DFT results

Within r2SCAN, the (11-20) facet of rhombohedral Au2Cu3InSn6 intermetallic [R-3] (7.5 Å thick film) is found to have a mean distance to the nearest neighbour of 2.634 Å, a distance between the film's outermost nuclei of 6.297 Å and a shortest distance between two atoms of 2.600 Å. The (1 0 1) facet of tetragonal Mg2Zr2Zn intermetallic [I4/mmm] (9.3 Å thick film) was studied in r2SCAN, where its mean distance to the nearest neighbour equals 2.907 Å, its distance between the film's outermost nuclei equals 8.165 Å and its shortest distance between two atoms equals 2.791 Å. The (0 1 0) facet of orthorhombic NaC (sodium carbide) [Immm] (16.2 Å thick film) was studied in HSE06, where its mean distance to the nearest neighbour equals 1.900 Å, its distance between the film's outermost nuclei equals 14.41 Å and its shortest distance between two atoms equals 1.250 Å. Within PBEsol, the (0 0 1) facet of monoclinic Mg5Ga2 intermetallic [C2/c] (4.5 Å thick film) is found to have a mean distance to the nearest neighbour of 2.777 Å, a distance between the film's outermost nuclei of 2.868 Å and a shortest distance between two atoms of 2.758 Å. A film, in (100) orientation, of Ba2Ag intermetallic (about 12 Å thick, with copper in place of the outermost silver) was studied in PBEsol, where its mean distance to the nearest neighbour equals 3.181 Å, its height between the outermost atoms equals 10.12 Å and its distance from a replaced site to the nearest atom of the rest of the film equals 2.767 Å. Within r2SCAN, the (010) surface of AgSnInSe3 [Cmcm] (13.4 Å film) is found to have a mean distance to the nearest neighbour of 2.629 Å, a distance between the film's outermost nuclei of 12.22 Å and a shortest distance between two atoms of 2.502 Å. Within PBEsol, the (10-11) facet of hexagonal HfFe6Sn6 intermetallic [P6/mmm] (4.1 Å thick film) (remark: not the ground state) is found to have a mean distance to the nearest neighbour of 2.547 Å, a distance between the film's outermost nuclei of 3.764 Å and a shortest distance between two atoms of 2.334 Å. Within r2SCAN, the (0 0 1) facet of orthorhombic CaRuGa2 intermetallic [Pnma] (8.8 Å thick film) is found to have a mean distance to the nearest neighbour of 2.572 Å, a distance between the film's outermost nuclei of 7.420 Å and a shortest distance between two atoms of 2.454 Å. The (1 0 0) facet of orthorhombic CsLi2Sb (cesium lithium antimonide) [Pmmn] (9.5 Å thick film) was studied in HSE06, where its mean distance to the nearest neighbour equals 2.920 Å, its distance between the film's outermost nuclei equals 7.736 Å and its shortest distance between two atoms equals 2.618 Å. Within r2SCAN, the (1 1 0) facet of tetragonal Ru4PdSi5 (ruthenium palladium silicide) [P4/mmm] (4.1 Å thick film) is found to have a mean distance to the nearest neighbour of 2.451 Å, a distance between the film's outermost nuclei of 2.054 Å and a shortest distance between two atoms of 2.412 Å. Within r2SCAN, the orthorhombic Cd6SSe5 (0 1 0) surface [Cmmm] (16.8 Å thick film) is found to have a mean distance to the nearest neighbour of 2.758 Å, a distance between the film's outermost nuclei of 14.27 Å and a shortest distance between two atoms of 2.604 Å. The (0 1 0) facet of orthorhombic TaAu5 intermetallic [Amm2] (5.6 Å thick film) was studied in PBEsol (remark: doubtful: the cells may differ in a second way, such as a distortion that only some of them made, so their differences needn't come from the stated change), where its mean distance to the nearest neighbour equals 2.664 Å, its distance between the film's outermost nuclei equals 5.793 Å and its shortest distance between two atoms equals 2.624 Å.